LiNaO3Sn (C2, no. 5)
functional: r2SCAN
volume: 13.4 Å³ per atom

CuAl5 (C2/m)
functional: EAM (force field)
volume: 15.9 Å³ per atom

Ni7Hg (Fm-3m)
functional: OFR2
volume: 11.6 Å³ per atom

GeHfV (P4/nmm, no. 129)
functional: PET-OMat-S (machine-learned potential)
volume: 16.6 Å³ per atom